First-principles data

[HSE06+D3] CoGa3 intermetallic in P4_2/mnm, tetragonal: spin moment of Co = 0.00 μB
[r2SCAN] yttrium boride YB4 in P4/mbm, tetragonal: cohesive energy = 6.42 eV per atom